Calculated properties

With DFT (LDA), we obtain for polar orthorhombic (Pca21) HfO2 with In on 12.5% of the cation sites and Nb on 12.5% of the cation sites (σ = 0, Hf24In4Nb4O64 SQS (one configuration), monodomain, direction 1 = longest axis, direction 3 = +P defined from the fluorite structure) (remark: not checked against measurements) a piezoelectric tensor element e33 of -1.62 C m⁻², a piezoelectric tensor element e31 of -1.88 C m⁻², a piezoelectric tensor element e32 of -1.47 C m⁻², a piezoelectric tensor element e15 of -0.26 C m⁻² and a piezoelectric tensor element e24 of 0.73 C m⁻².

Calculations on wurtzite GaN with Sb on 25% of the cation sites (stress-free, one quasi-random Ga36Sb12N48 cell, single domain) with DFT-HSE06 (remark: not checked against measurements; functionals disagree widely) yield a piezoelectric tensor element e33 of -0.22 C m⁻².

With DFT-r2SCAN, we obtain for wurtzite AlN with Mg on 16.7% of the cation sites and Zr on 16.7% of the cation sites ((0001) film at -1% biaxial strain, one quasi-random Al32Mg8Zr8N48 cell, single domain) (remark: not checked against measurements) a piezoelectric tensor element e33 of 2.00 C m⁻², a piezoelectric tensor element e31 of -0.70 C m⁻², a piezoelectric tensor element e15 of -0.37 C m⁻² and an e31,f of -1.63 C m⁻².

With r2SCAN+rVV10, we obtain for aluminum-doped Hf0.5Zr0.5O2 in the polar Pca2_1 phase, Al on 6.25% of cation sites with compensating V_O on 1.56% of O sites (film orientation (001), biaxial strain +1%, alloy model: one Hf15Zr15Al2O63 SQS, domain state: single, tensor axes: 1 = long axis, 3 = P direction from the fluorite reference) (remark: not checked against measurements) a piezoelectric tensor element e33 of -1.48 C m⁻², a piezoelectric tensor element e31 of -1.98 C m⁻², a piezoelectric tensor element e32 of -1.59 C m⁻², a piezoelectric tensor element e15 of -0.34 C m⁻² and a piezoelectric tensor element e24 of 0.89 C m⁻².

With DFT-PBEsol, we obtain for magnesium-doped ZrO2 in the polar Pca2_1 phase, Mg on 3.12% of cation sites with compensating V_O on 1.56% of O sites (film orientation (001), biaxial strain +3%, alloy model: one Zr31MgO63 SQS, domain state: single, tensor axes: 1 = long axis, 3 = P direction from the fluorite reference) (remark: not checked against measurements) a piezoelectric tensor element e33 of -2.30 C m⁻², a piezoelectric tensor element e31 of -3.58 C m⁻², a piezoelectric tensor element e32 of -2.38 C m⁻², a piezoelectric tensor element e15 of -0.71 C m⁻² and a piezoelectric tensor element e24 of 0.47 C m⁻².

With DFT-r2SCAN, we obtain for barium-doped HfO2 in the polar Pca2_1 phase, Ba on 3.12% of cation sites with compensating V_O on 1.56% of O sites (film orientation (111), biaxial strain -1%, alloy model: one Hf31BaO63 SQS, domain state: single, tensor axes: 1 = long axis, 3 = P direction from the fluorite reference) (remark: not checked against measurements) a piezoelectric tensor element e33 of -1.43 C m⁻², a piezoelectric tensor element e31 of -1.59 C m⁻², a piezoelectric tensor element e32 of -1.64 C m⁻², a piezoelectric tensor element e15 of -0.25 C m⁻² and a piezoelectric tensor element e24 of 0.57 C m⁻².

With DFT-PBEsol, we obtain for silicon-doped wurtzite AlN (6.25% of the cation sites) with 2.08% compensating cation vacancies ((0001) film, biaxial strain ε = 0%, one Al44Si3N48 quasirandom cell, no domain walls) (remark: not checked against measurements) a piezoelectric tensor element e33 of 1.60 C m⁻², a piezoelectric tensor element e31 of -0.62 C m⁻², a piezoelectric tensor element e15 of -0.35 C m⁻² and an e31,f of -1.10 C m⁻².

Calculations on polar orthorhombic (Pca21) HfO2 with Gd on 12.5% of the cation sites and compensating vacancies on 3.12% of the O sites ((001) film at 0% biaxial strain, one quasi-random Hf28Gd4O62 cell, single domain, axis 1 the long one and 3 along the polarization as counted from fluorite) with r2SCAN+rVV10 (remark: not checked against measurements) yield a piezoelectric tensor element e33 of -0.87 C m⁻², a piezoelectric tensor element e31 of -0.34 C m⁻², a piezoelectric tensor element e32 of -1.09 C m⁻², a piezoelectric tensor element e15 of 0.18 C m⁻² and a piezoelectric tensor element e24 of 0.63 C m⁻².

Calculations on polar orthorhombic (Pca21) ZrO2 with Ca on 3.12% of the cation sites and compensating vacancies on 1.56% of the O sites (stress-free, one quasi-random Zr31CaO63 cell, single domain, axis 1 the long one and 3 along the polarization as counted from fluorite) with DFT-PBEsol (remark: not checked against measurements) yield a piezoelectric tensor element e33 of -1.38 C m⁻², a piezoelectric tensor element e31 of -1.24 C m⁻², a piezoelectric tensor element e32 of -1.73 C m⁻², a piezoelectric tensor element e15 of -0.21 C m⁻² and a piezoelectric tensor element e24 of 0.73 C m⁻².

With DFT-r2SCAN, we obtain for w-ZnO:Cd with Cd at 41.7% of cation sites (fully relaxed, single Zn28Cd20O48 SQS, single domain) (remark: not checked against measurements; the gap is narrow, which makes responses unsure) a piezoelectric tensor element e33 of 1.42 C m⁻², a piezoelectric tensor element e31 of -0.64 C m⁻², a piezoelectric tensor element e15 of -0.53 C m⁻² and an e31,f of -1.53 C m⁻².

Calculations on wurtzite Al0.67Sc0.33N with Y on 8.33% of the cation sites ((0001) film at -3% biaxial strain, one quasi-random Al28Sc16Y4N48 cell, single domain) with DFT (LDA) (remark: not checked against measurements) yield a piezoelectric tensor element e33 of 1.99 C m⁻², a piezoelectric tensor element e31 of -0.71 C m⁻², a piezoelectric tensor element e15 of -0.55 C m⁻² and an e31,f of -1.82 C m⁻².

With DFT-r2SCAN, we obtain for wurtzite AlN co-doped with Zn (8.33% of cation sites) and Sn (8.33% of cation sites) (fully relaxed, single Al40Zn4Sn4N48 SQS, single domain) (remark: not checked against measurements) a piezoelectric tensor element e33 of 1.51 C m⁻², a piezoelectric tensor element e31 of -0.60 C m⁻², a piezoelectric tensor element e15 of -0.34 C m⁻² and an e31,f of -1.05 C m⁻².